First-principles data

octamethylcyclotetrasiloxane adsorbed on α-cristobalite SiO2(101) with 4.9 single silanols per nm², undissociated, 0.61 molecules/nm² by r2SCAN+rVV10 => adsorption-induced deformation energy of the surface 0.17 eV, distortion energy of the adsorbate, E_dist,ads 0.17 eV, interaction energy between the deformed adsorbate and the deformed surface -1.42 eV, non-local van der Waals contribution to the adsorption energy -0.63 eV
adsorbed CF₂ on Si(111):Cl with every surface Si site bearing one Cl, undissociated, 0.87 molecules/nm² by r2SCAN+rVV10 (remark: at best metastable, as a reacted form is lower in r2SCAN+rVV10) => adsorption-induced deformation energy of the surface 0.00 eV, distortion energy of the adsorbate, E_dist,ads 0.00 eV, interaction energy between the deformed adsorbate and the deformed surface -0.14 eV, non-local van der Waals contribution to the adsorption energy -0.09 eV, change in zero-point vibrational energy on adsorption 0.02 eV, highest harmonic ν̃ of the adsorbate 1207 cm^-1
iPrOH adsorbed on bare α-Al2O3(0001), undissociated, 0.73 molecules/nm² by r2SCAN+rVV10 => adsorption-induced deformation energy of the surface 0.31 eV, distortion energy of the adsorbate, E_dist,ads 0.06 eV, interaction energy between the deformed adsorbate and the deformed surface -2.20 eV, non-local van der Waals contribution to the adsorption energy -0.29 eV
MeNH2 adsorbed on hydroxylated monoclinic HfO2(-111), with 2.3 terminal OH and 2.3 bridging OH per nm², undissociated, 0.76 molecules/nm² by r2SCAN+rVV10 => adsorption-induced deformation energy of the surface 0.23 eV, distortion energy of the adsorbate, E_dist,ads 0.02 eV, interaction energy between the deformed adsorbate and the deformed surface -1.84 eV, non-local van der Waals contribution to the adsorption energy -0.24 eV